Simulation summary

formula & system & functional & remark & result \\
\hline
conversion of adsorbed Al(CH$_{3}$)$_{3}$ and adsorbed TaI$_{5}$ into adsorbed Al(CH$_{3}$)$_{3}$I and adsorbed TaI$_{4}$ on Al-terminated Al$_{3}$Ta(110) & - & rev-vdW-DF2 & this method missed its lab check; only an estimate, as no saddle converged; further bonds break past the saddle & E$_{act}$ vs. separately adsorbed reactants 0.37 eV \\
a 6-atom Ir cluster on bare RuAl(110) & lowest heaped or upright form & GGA-PBEsol & - & shortest Ir-Ir internuclear distance in the cluster 2.46 Å; shortest bond length to surface Al 2.42 Å; Bader charge transfer from the cluster to the support (positive when the cluster loses electrons) -2.69 e; net spin magnetization of the cluster by Hirshfeld partitioning 0.0 Bohr magnetons; binding energy of the cluster to the surface, relative to the free cluster in the same frozen geometry (positive if bound) 18.70 eV \\